Simulation summary

KCaBrI2(0 1 0) slab in P2_1/m, 9.1-Å-thick slab
functional: PBEsol
electron affinity: 2.25 eV

silver tetrathioarsenate in Pmn2_1, silver-site vanadium (site 2 of 2), 1 out of 12
functional: HSE06
remark: doubtful: it includes the strain energy of another functional's geometry
substitution energy: -0.86 eV

Ca2LaRuO6 in Pc
functional: AM05
remark: not the ground state
highest spin moment of any atom: 1.868 μB

Sn5Ge5Si6 in P1, neutral Sn-on-Ge antisite (site 1 of 5), 32-atom cell, from the pure elements
functional: r2SCAN
formation energy E_f: 0.08 eV

Y2CuZnAs2O2 in P-4m2, neutral antisite copper on the yttrium sublattice (CuY), 32-atom cell, μi = μi(pure element)
functional: PET-OMat-S (machine-learned potential)
formation energy E_f: 6.84 eV

CaRuO4 in I4_1/amd, neutral calcium self-interstitial (Ca_i), supercell of 48 atoms
functional: N12
net spin magnetic moment per cell: 0.000 μB
highest spin moment of any atom: 0.952 μB

ordered Sc0.125In0.125Al0.75N in P3m1, neutral oxygen interstitial (O_i), 48-atom cell, μi = μi(pure element)
functional: r2SCAN
formation energy E_f: 0.27 eV

AgAl3(1 0 0) slab in P4/nmm, 5.7-Å-thick slab
functional: r2SCAN
calculated energy gap: 0.00 eV

InSb2Te4, neutral vacancy on the indium sublattice (VIn) in a sheet, supercell of 28 atoms
functional: r2SCAN
DOS within ~0.4 eV of EF: 0.272 states/eV per atom

Hf4NbMoC2N4 in P1
functional: r2SCAN+SOC
DOS within ~0.4 eV of EF: 0.349 states/eV per atom

Li2CaMgCl6 in R3
functional: HSE06
calculated widest gap in the density of states around EF: 6.990 eV
calculated ε(lowest unoccupied) − ε(highest occupied): 6.990 eV

Ga3Al4N7 in Cm, Ge substituting for Ga (site 1 of 3), 1 in 6
functional: r2SCAN
substitution energy: 2.84 eV

Cr2Pd2C, (10-11) slab, thickness: approx. 7 Å, indexing: ordered cell
functional: PBEsol
remark: doubtful
WF: 4.62 eV

ScPd5In2 in I4/mmm, neutral vacancy on the indium sublattice (VIn), supercell of 32 atoms
functional: HSEsol
DOS within ~0.4 eV of EF: 0.304 states/eV per atom

AcSbOSe2 in P4/nmm, freestanding sheet, layer number N = 1
functional: LDA
E_form: -1.72 eV per atom

LiSrP(11-20) slab in P6_3/mmc, 10.9-Å-thick slab
functional: HSE06
nearest-neighbor distance averaged over all atoms: 2.643 Å
vertical distance between the film's topmost and bottommost nuclei: 9.231 Å
shortest interatomic contact: 2.319 Å

CaPdIn2(0 0 1) slab in Cmcm, 7.7-Å-thick slab
functional: MACE-MPA-0 (machine-learned potential)
surface energy: 0.86 J/m^2

HgO in P3221, Ir substituting for Hg, 8.33% Ir
functional: rVV10
remark: doubtful: the moment doesn't fit the electron count, so bands are partly filled on this k-mesh
calculated ε(lowest unoccupied) − ε(highest occupied): 0.000 eV

LaZr4Se8 in R-3m, selenium-site tellurium (TeSe) (3-fold site), 1 out of 16
functional: r2SCAN+SOC
DOS within ~0.4 eV of EF: 0.430 states/eV per atom

Sc6NiGa5 in Cmmm
functional: BEEF-vdW
remark: doubtful: it includes the strain energy of another functional's geometry
E_form: -0.56 eV per atom

sulphotsumoite (Bi3Te2S), bismuth-site platinum (PtBi) (next to 3 S), 1 out of 18
functional: r2SCAN+rVV10
lattice parameter along the a axis: 4.291 Å
c lattice constant: 23.52 Å
average nearest-neighbor distance at the 3-coordinate dopant site: 2.452 Å
change in average atomic volume: -2.638 %

Fe7GaAl4 in P-3m1, aluminum-site zinc (ZnAl) (next to 1 Al, 10 Fe and 3 Ga), 1 out of 12
functional: PBEsol
lattice parameter along the a axis: 4.046 Å
c lattice constant: 10.07 Å
average nearest-neighbor distance at the 14-coordinate dopant site: 2.648 Å
change in average atomic volume: -0.070 %

InGaS2 in P63mc, neutral In-on-Ga antisite, 32-atom cell, from the pure elements
functional: MACE-MPA-0+D3(BJ) (machine-learned potential)
formation energy E_f: 0.18 eV

Ti3MoSi4 in Pmmm, neutral C interstitial, 32-atom cell
functional: optPBE-vdW
DOS within ~0.4 eV of EF: 0.611 states/eV per atom